[r2SCAN meta-GGA] Mg9Si5 (space group P6_3/m, #176), Al replacing Si (site 2 of 3), substitution level 1/10: substitution energy = 0.7 eV
[r2SCAN+rVV10] GaS (space group R-3m, #166), Ni replacing S, substitution level 1/14: substitution energy = 3.5 eV
[DFT-LDA] ordered In0.5Ga0.5Se (space group P-6m2, #187), Cl replacing Se (site 2 of 4), substitution level 1/24 (remark: doubtful: it includes the strain energy of another functional's geometry): substitution energy = 0.4 eV
[r2SCAN+rVV10] Co2CuGe2 (space group P2/c, #13), Ni replacing Co (11-fold site), substitution level 1/12 (remark: doubtful: it includes the strain energy of another functional's geometry): substitution energy = -0.3 eV
[HSE06 hybrid DFT] Pd4NiAlP (space group P4/mmm), Cu substituting for Pd, 1 in 16: substitution energy = 1.0 eV
[PET-OMat-S (machine-learned potential)] Ga2NbMg (space group P4/mmm, #123), Cd replacing Mg, substitution level 1/8: substitution energy = 0.5 eV
[SevenNet-0 (machine-learned potential)] Zn2PdMg5 (space group Fmmm, #69), Ag replacing Pd, substitution level 1/4: substitution energy = 1.1 eV
[r2SCAN meta-GGA] gamma-InSe, Ni replacing In (site 2 of 2), substitution level 1/14 (remark: doubtful: it includes the strain energy of another functional's geometry): substitution energy = 2.1 eV
[TM] TiBa2O4 (space group P2_1/c, #14), Ga replacing Ti, substitution level 1/4 (remark: doubtful: it includes the strain energy of another functional's geometry): substitution energy = 5.7 eV
[TM] TiTa2Mo6 (space group P-31m), Ag substituting for Mo, 1 in 18 (remark: doubtful: it includes the strain energy of another functional's geometry): substitution energy = 2.2 eV
[r2SCAN meta-GGA] BiMgO3 (space group R3, #146), Be replacing Mg (site 1 of 2), substitution level 1/8: substitution energy = 2.0 eV
[SevenNet-0 (machine-learned potential)] Pb6S5Te (space group P2/m), Se substituting for Te, 1 in 4: substitution energy = -0.5 eV